Simulation summary

Crystal, Case, Theory, Remark, Result
an isolated pair of neutral V and In atoms, "lowest electronic state found, relative to the separate atoms", scalar-relativistic Hartree-Fock, not checked against measurements, interaction potential at an internuclear distance of 1.2 Å 71.84 eV; interaction potential at an internuclear distance of 1.3 Å 48.87 eV; interaction potential at an internuclear distance of 1.4 Å 33.64 eV; interaction potential at an internuclear distance of 1.5 Å 23.42 eV; interaction potential at an internuclear distance of 1.6 Å 16.51 eV; interaction potential at an internuclear distance of 1.8 Å 8.095 eV
He + Ga system (two neutral atoms in free space), "lowest electronic state found, relative to the separated-atom limit", scalar-relativistic CCSD(T), not checked against measurements, interaction potential at an internuclear distance of 0.3 Å 523.0 eV; interaction potential at an internuclear distance of 0.35 Å 356.5 eV; interaction potential at an internuclear distance of 0.4 Å 254.0 eV; interaction potential at an internuclear distance of 0.45 Å 187.8 eV; interaction potential at an internuclear distance of 0.5 Å 142.7 eV; interaction potential at an internuclear distance of 0.6 Å 85.82 eV
Cl + Ni system (two neutral atoms in free space), "lowest electronic state found, relative to the separated-atom limit", scalar-relativistic CCSD(T), not checked against measurements, interaction potential at an internuclear distance of 1.1 Å 35.30 eV; interaction potential at an internuclear distance of 1.2 Å 21.30 eV; interaction potential at an internuclear distance of 1.3 Å 12.08 eV; interaction potential at an internuclear distance of 1.4 Å 5.994 eV; interaction potential at an internuclear distance of 1.5 Å 2.013 eV; interaction potential at an internuclear distance of 1.6 Å -0.530 eV
P + La system (two neutral atoms in free space), "lowest electronic state found, relative to the separated-atom limit", scalar-relativistic LDA, not checked against measurements, interaction potential at an internuclear distance of 0.6 Å 855.7 eV; interaction potential at an internuclear distance of 0.7 Å 511.1 eV; interaction potential at an internuclear distance of 0.8 Å 324.4 eV; interaction potential at an internuclear distance of 0.9 Å 219.4 eV; interaction potential at an internuclear distance of 1 Å 150.3 eV; interaction potential at an internuclear distance of 1.1 Å 101.6 eV
an isolated pair of neutral Sc and Cu atoms, "lowest electronic state found, relative to the separate atoms", scalar-relativistic PBE0, not checked against measurements, interaction potential at an internuclear distance of 1.1 Å 45.06 eV; interaction potential at an internuclear distance of 1.2 Å 28.01 eV; interaction potential at an internuclear distance of 1.3 Å 17.42 eV; interaction potential at an internuclear distance of 1.4 Å 10.86 eV; interaction potential at an internuclear distance of 1.5 Å 6.775 eV; interaction potential at an internuclear distance of 1.6 Å 4.187 eV
Be + Xe system (two neutral atoms in free space), "lowest electronic state found, relative to the separated-atom limit", scalar-relativistic PBE0, not checked against measurements, interaction potential at an internuclear distance of 1.5 Å 10.82 eV; interaction potential at an internuclear distance of 1.6 Å 7.819 eV; interaction potential at an internuclear distance of 1.8 Å 4.293 eV; interaction potential at an internuclear distance of 2 Å 2.519 eV; interaction potential at an internuclear distance of 2.2 Å 1.542 eV; interaction potential at an internuclear distance of 2.4 Å 0.957 eV
Tc + Ta system (two neutral atoms in free space), "lowest electronic state found, relative to the separated-atom limit", scalar-relativistic PBE0, "not checked against measurements; lacks spin-orbit coupling, which matters here", interaction potential at an internuclear distance of 1.8 Å -3.703 eV; interaction potential at an internuclear distance of 2 Å -4.550 eV
Ne + Cl system (two neutral atoms in free space), "lowest electronic state found, relative to the separated-atom limit", scalar-relativistic r2SCAN, not checked against measurements, interaction potential at an internuclear distance of 2.6 Å 0.031 eV; interaction potential at an internuclear distance of 2.8 Å -0.002 eV
Tc + I system (two neutral atoms in free space), "lowest electronic state found, relative to the separated-atom limit", scalar-relativistic Hartree-Fock, not checked against measurements, interaction potential at an internuclear distance of 0.35 Å 8726.4 eV; interaction potential at an internuclear distance of 0.4 Å 6015.8 eV; interaction potential at an internuclear distance of 0.45 Å 4342.9 eV; interaction potential at an internuclear distance of 0.5 Å 3237.3 eV; interaction potential at an internuclear distance of 0.6 Å 1861.3 eV; interaction potential at an internuclear distance of 0.7 Å 1079.1 eV
an isolated pair of neutral Co and Ba atoms, "lowest electronic state found, relative to the separate atoms", scalar-relativistic LDA, not checked against measurements, interaction potential at an internuclear distance of 1.3 Å 28.32 eV; interaction potential at an internuclear distance of 1.4 Å 15.45 eV; interaction potential at an internuclear distance of 1.5 Å 7.390 eV; interaction potential at an internuclear distance of 1.6 Å 2.433 eV; interaction potential at an internuclear distance of 1.8 Å -2.106 eV; interaction potential at an internuclear distance of 2 Å -3.122 eV
Zr + Rh system (two neutral atoms in free space), "lowest electronic state found, relative to the separated-atom limit", scalar-relativistic r2SCAN, not checked against measurements, interaction potential at an internuclear distance of 0.7 Å 879.5 eV; interaction potential at an internuclear distance of 0.8 Å 523.5 eV; interaction potential at an internuclear distance of 0.9 Å 307.3 eV
an isolated pair of neutral Kr and Cd atoms, "lowest electronic state found, relative to the separate atoms", scalar-relativistic ωB97M-V, not checked against measurements, interaction potential at an internuclear distance of 0.7 Å 865.7 eV; interaction potential at an internuclear distance of 0.8 Å 532.3 eV; interaction potential at an internuclear distance of 0.9 Å 326.8 eV; interaction potential at an internuclear distance of 1 Å 204.5 eV; interaction potential at an internuclear distance of 1.1 Å 131.9 eV; interaction potential at an internuclear distance of 1.2 Å 87.46 eV
Ca + Hg system (two neutral atoms in free space), "lowest electronic state found, relative to the separated-atom limit", scalar-relativistic LDA, not checked against measurements, interaction potential at an internuclear distance of 1.3 Å 49.37 eV; interaction potential at an internuclear distance of 1.4 Å 33.77 eV; interaction potential at an internuclear distance of 1.5 Å 23.45 eV; interaction potential at an internuclear distance of 1.6 Å 16.53 eV; interaction potential at an internuclear distance of 1.8 Å 8.277 eV; interaction potential at an internuclear distance of 2 Å 4.216 eV
Na + K system (two neutral atoms in free space), "lowest electronic state found, relative to the separated-atom limit", scalar-relativistic r2SCAN, not checked against measurements, interaction potential at an internuclear distance of 0.4 Å 1006.2 eV; interaction potential at an internuclear distance of 0.45 Å 751.1 eV; interaction potential at an internuclear distance of 0.5 Å 554.6 eV; interaction potential at an internuclear distance of 0.6 Å 313.4 eV; interaction potential at an internuclear distance of 0.7 Å 190.4 eV; interaction potential at an internuclear distance of 0.8 Å 123.8 eV
Kr + Ru system (two neutral atoms in free space), "lowest electronic state found, relative to the separated-atom limit", scalar-relativistic MP2, "not checked against measurements; less sure, as one determinant describes the pair poorly", interaction potential at an internuclear distance of 2.2 Å 0.973 eV
Pd + Ta system (two neutral atoms in free space), "lowest electronic state found, relative to the separated-atom limit", scalar-relativistic MP2, "not checked against measurements; lacks spin-orbit coupling, which matters here", interaction potential at an internuclear distance of 1.1 Å 138.1 eV; interaction potential at an internuclear distance of 1.2 Å 83.67 eV; interaction potential at an internuclear distance of 1.3 Å 50.09 eV; interaction potential at an internuclear distance of 1.4 Å 28.99 eV; interaction potential at an internuclear distance of 1.5 Å 15.85 eV; interaction potential at an internuclear distance of 1.6 Å 7.754 eV